Al2O3 (amorphous, 7.2 surface F per nm²), surface Al atom (bonded to F and 3 O, and to N of the adsorbate; 1.5 Å below the adsorbate-free surface's top heavy atom) beside intact adsorbed SiMe3(NMe2), areal coverage of 0.90 per square nanometer / r2SCAN+rVV10 (remark: one small patch, and a learned potential made the glass; the surface is metastable, as it has a lower form; a bond of the surface opens) / bond length Al-F 1.82 Å / shortest bond length Al-O 1.83 Å / longest bond length Al-O 1.95 Å / bond length Al-N (to the adsorbate) 2.02 Å